DFT results

formula	symmetry	functional	remark	E_f [eV/atom]
MgPbSe2	Pmn2_1	PET-OMAD-S (machine-learned potential)	-	-0.77
TiCuAl	Immm	hybrid DFT (HSE06)	doubtful: it includes the strain energy of another functional's geometry	-0.26